Computed values

When Ga₇Se₁₀ in R32 is calculated with r²SCAN+rVV10, the nearest neighbours (Ga–Se) is 2.34 Å and the nearest neighbours (Ga–Ga) is 2.45 Å.

We ran r²SCAN+rVV10 on BiTe in P-3m1 and found that its nearest neighbours (Bi–Bi) is 3.04 Å and its nearest neighbours (Bi–Te) is 3.06 Å.